Calculated properties

Ca2PtPd in P4/mmm
functional: optB88-vdW
remark: doubtful: it relaxed to a cell whose proportions differ from the given one's by over 8%
volume per atom: 21.3 Å^3/atom

beta-Ga2O3 in C2/m, at 5 GPa
functional: r2SCAN meta-GGA
directionally averaged lattice thermal conductivity κL at 300 K: 21.48 W m⁻¹ K⁻¹
directionally averaged lattice thermal conductivity at 300 K without isotope scattering: 21.74 W m⁻¹ K⁻¹
expt.: Ga2O3 (β, C2/m) at ambient pressure: thermal conductivity 21 W/(m K)

MgY3O in Pm-3m
functional: MACE-MPA-0 (machine-learned potential)
volume per atom: 22.8 Å^3/atom

ScTiMn4 in F-43m
functional: PET-OMat-S (machine-learned potential)
remark: without LO-TO splitting
maximum zone-center phonon frequency (no LO-TO splitting): 346 1/cm

NaCl-type SnSe, ε = -4.5% along [111], all other strain components zero
functional: PET-OMat-S (machine-learned potential)
lowest q = 0 optical phonon frequency ν_opt (minus sign if imaginary): 27.64 1/cm

ScZrRuZn in F-43m
functional: GGA-PBEsol
calculated energy band gap: 0.00 eV

CsBe4P3 in P4/mmm, +2% uniaxial strain along [100]
functional: HSE06 hybrid DFT
calculated minimum direct band gap: 1.417 eV

LaPtI in P-3m1, +1.5% (0001) biaxial strain
functional: HSE06+D3
calculated minimum direct band gap: 1.506 eV
strain-induced change in total energy: 3.801 meV per atom
average in-plane stress (tensile positive): 1.013 GPa

Mg5S3SeTe in Imm2, under 1 GPa pressure
functional: GGA-PBEsol
volume per atom: 24.7 Å^3/atom

Mg4In3Ga in P4/mmm
functional: r2SCAN meta-GGA
lattice parameter a: 3.207 Å
c-axis length: 16.88 Å
density: 4.891 g/cm^3
avg. NN distance rNN: 3.062 Å

defect stannite ZnGa2Se4
functional: r2SCAN meta-GGA
volume per atom: 24.0 Å^3/atom

BaSrFe2O6 in Fm-3m
functional: PBEsol+SOC
density of states within about 0.2 eV of the Fermi energy: 0.226 states/eV per atom
highest spin moment of any atom: 2.785 Bohr magnetons
maximum magnitude of the site-projected orbital moment: 0.025 Bohr magnetons